Task: estimate the rev-vdW-DF2 on r2SCAN+rVV10 geometries result for one Ne atom on free-standing monolayer 1H-MoS2 with O in place of one S of the upper face (remark: r2SCAN+rVV10 missed its lab check on the few such cases measured; bonds of the sheet break open; new bonds form within the sheet; assumes that the spin changes freely; partly strain, at r2SCAN+rVV10's lattice constant).
Answer: barrier to pass through the sheet from its physisorption well on the upper side 8.48 eV

Q: What does RPBE-D3(0) on r2SCAN+rVV10 geometries give for one N2 molecule on free-standing monolayer h-BN with a ten-atom hole (two fused rings) whose 8 rim atoms each carry one H (the relaxed defect's two sides differ, and one is called the upper) (remark: r2SCAN+rVV10 missed its lab check on the few such cases measured; partly strain, at r2SCAN+rVV10's lattice constant)?
A: The barrier to pass through the sheet from its physisorption well on the upper side is 0.11 eV.